First-principles data

bare Ru(0001) versus amorphous SiO2 with 4.1 OH per nm², initial uptake of tricarbonyl(1,3-cyclohexadiene)ruthenium after the inhibitor bis(dimethylamino)dimethylsilane (100 Pa; a layer with a one-molecule gap in each cell wherever it stays), precursor at 10 Pa; transition-state theory on r2SCAN+rVV10 (no better than guessing on published processes) (remark: this method missed its lab check on sticking probabilities; first steps on ideal surfaces, not a film's selectivity; one patch of a glass that a learned potential made; the limits are for a further step that takes 1 s or no time; the slab has a lower form; this approach missed its lab check on selectivity; uptake on Ru(0001) may be too high; uptake on SiO2 may be too high); lower bound on the base-10 logarithm of the uptake rate on Ru(0001) relative to SiO₂ at 150 °C 13.5; lower bound on the base-10 logarithm of the uptake rate on Ru(0001) relative to SiO₂ at 250 °C 12.0; lower bound on the base-10 logarithm of the uptake rate on Ru(0001) relative to SiO₂ at 350 °C 11.0; upper bound on log10 of the uptake-rate ratio, Ru(0001) to SiO₂, at 150 °C 16.2; upper bound on log10 of the uptake-rate ratio, Ru(0001) to SiO₂, at 250 °C 13.9; upper bound on log10 of the uptake-rate ratio, Ru(0001) to SiO₂, at 350 °C 12.2